First-principles data

Ni5RhPt4 (space group P4/mmm, No. 123) by r2SCAN => mean Bader charge (Ni) 0.38 e, mean Bader charge (Rh) -0.20 e, mean Bader charge (Pt) -0.43 e
Ag3PO4 (space group Pmn21, No. 31) by r2SCAN => mean Bader charge (Ag) 0.67 e, mean Bader charge (P) 3.85 e, mean Bader charge (O) -1.46 e
Hf3RhSi3 (space group Cmcm, No. 63) by r2SCAN => mean Bader charge (Hf) 1.47 e, mean Bader charge (Rh) -1.54 e, mean Bader charge (Si) -0.96 e
NbVAs (space group Pnma, No. 62) by r2SCAN => mean Bader charge (Nb) 0.86 e, mean Bader charge (V) 0.70 e, mean Bader charge (As) -1.56 e
La2PdSi3 (space group Imm2) by r2SCAN => mean Bader charge (La) 1.52 e, mean Bader charge (Pd) -1.04 e, mean Bader charge (Si) -0.66 e
LaYUO6 (space group P-31c, No. 163) by r2SCAN => mean Bader charge (La) 2.26 e, mean Bader charge (Y) 2.23 e, mean Bader charge (U) 2.96 e, mean Bader charge (O) -1.24 e
Ba2AcRhO6 (space group C2/m, No. 12) by r2SCAN => mean Bader charge (Ba) 1.58 e, mean Bader charge (Rh) 1.86 e, mean Bader charge (Ac) 2.19 e, mean Bader charge (O) -1.20 e
FeSc7Br12 (space group R-3, No. 148) by r²SCAN+rVV10 => mean Bader charge (Fe) -2.54 e, mean Bader charge (Sc) 1.60 e, mean Bader charge (Br) -0.72 e
Rb3Li(SeO3)2 (space group P-3m1) by r2SCAN => mean Bader charge (Rb) 0.86 e, mean Bader charge (Li) 0.94 e, mean Bader charge (Se) 1.90 e, mean Bader charge (O) -1.22 e
AgIn8Bi2 (space group C2/m, No. 12) by r2SCAN => mean Bader charge (Ag) -0.41 e, mean Bader charge (In) 0.14 e, mean Bader charge (Bi) -0.37 e
Ta2V4Si3C3 (space group C2/c, No. 15) by r2SCAN => mean Bader charge (Ta) 1.54 e, mean Bader charge (V) 1.23 e, mean Bader charge (Si) -0.84 e, mean Bader charge (C) -1.82 e
Mg2Rh3In (space group Cmmm, No. 65) by r2SCAN => mean Bader charge (Mg) 1.59 e, mean Bader charge (Rh) -1.25 e, mean Bader charge (In) 0.55 e
CeVF6 (space group C2/m, No. 12) by r²SCAN+U => mean Bader charge (Ce) 2.39 e, mean Bader charge (V) 2.16 e, mean Bader charge (F) -0.76 e
MgNb4VO12 (space group P1) by r²SCAN+U => mean Bader charge (Mg) 1.76 e, mean Bader charge (Nb) 2.85 e, mean Bader charge (V) 1.65 e, mean Bader charge (O) -1.23 e
ScTi2Mo (space group P4/mmm, No. 123) by r2SCAN => mean Bader charge (Sc) 1.05 e, mean Bader charge (Ti) 0.36 e, mean Bader charge (Mo) -1.77 e
SrLa2Pd4As4 (space group Pmmm, No. 47) by r2SCAN => mean Bader charge (Sr) 1.42 e, mean Bader charge (La) 1.64 e, mean Bader charge (Pd) -0.50 e, mean Bader charge (As) -0.67 e
BaAu2BiP (space group P21/m, No. 11) by r²SCAN+rVV10 => mean Bader charge (Ba) 1.37 e, mean Bader charge (Au) -0.48 e, mean Bader charge (Bi) -0.03 e, mean Bader charge (P) -0.37 e
Na2CdPdCl6 (space group P1, No. 1) by r²SCAN+rVV10 => mean Bader charge (Na) 0.89 e, mean Bader charge (Cd) 1.20 e, mean Bader charge (Pd) 0.72 e, mean Bader charge (Cl) -0.62 e
Rb2Mn(SeO4)2·6H2O (space group P21/c, No. 14) by r²SCAN+U => mean Bader charge (Rb) 0.90 e, mean Bader charge (Mn) 1.61 e, mean Bader charge (H) 0.64 e, mean Bader charge (Se) 2.95 e, mean Bader charge (O) -1.21 e
Ba3Pt7In2 (space group R-3m, No. 166) by r2SCAN => mean Bader charge (Ba) 1.27 e, mean Bader charge (Pt) -0.73 e, mean Bader charge (In) 0.66 e
ordered Mg1.5Zn0.5Ag (space group P4/mmm, No. 123) by r2SCAN => mean Bader charge (Mg) 1.55 e, mean Bader charge (Ag) -1.59 e, mean Bader charge (Zn) -1.47 e
RbNa2BiCl6 (space group R3, No. 146) by r²SCAN+rVV10 => mean Bader charge (Rb) 0.88 e, mean Bader charge (Na) 0.88 e, mean Bader charge (Bi) 1.76 e, mean Bader charge (Cl) -0.73 e
ZnIn14Ga (space group Cmmm, No. 65) by r2SCAN => mean Bader charge (Zn) -0.09 e, mean Bader charge (In) 0.02 e, mean Bader charge (Ga) -0.15 e
Y3AlO6 (space group Cmc21) by r2SCAN => mean Bader charge (Y) 2.23 e, mean Bader charge (Al) 2.54 e, mean Bader charge (O) -1.54 e
Ta3WSe2S6 (space group Imm2, No. 44) by r²SCAN+rVV10 => mean Bader charge (Ta) 1.78 e, mean Bader charge (W) 1.47 e, mean Bader charge (Se) -0.75 e, mean Bader charge (S) -0.89 e
C2H7N4SBr (space group P-1, No. 2) by r²SCAN+rVV10 => mean Bader charge (C) 1.33 e, mean Bader charge (H) 0.48 e, mean Bader charge (N) -1.31 e, mean Bader charge (S) -0.04 e, mean Bader charge (Br) -0.75 e
Ba8In2Sn (space group C2/m, No. 12) by r2SCAN => mean Bader charge (Ba) 0.89 e, mean Bader charge (In) -2.34 e, mean Bader charge (Sn) -2.42 e
WFe3Ir4 (space group C2/m, No. 12) by r2SCAN => mean Bader charge (W) 1.11 e, mean Bader charge (Fe) 0.70 e, mean Bader charge (Ir) -0.80 e
SrSbO2Br (space group Cmcm, No. 63) by r2SCAN => mean Bader charge (Sr) 1.63 e, mean Bader charge (Sb) 1.87 e, mean Bader charge (O) -1.35 e, mean Bader charge (Br) -0.80 e
InP3O9 (space group Cc, No. 9) by r2SCAN => mean Bader charge (In) 2.19 e, mean Bader charge (P) 3.91 e, mean Bader charge (O) -1.55 e
Cr2NiIr2 (space group C2/m) by r2SCAN => mean Bader charge (Cr) 0.90 e, mean Bader charge (Ni) -0.06 e, mean Bader charge (Ir) -0.87 e
Sr3UO6 (space group P21/c, No. 14) by r2SCAN => mean Bader charge (Sr) 1.61 e, mean Bader charge (U) 2.93 e, mean Bader charge (O) -1.30 e